LaZnNiGe2 (I-4m2) / r2SCAN / atomic volume: 18.2 Å³/atom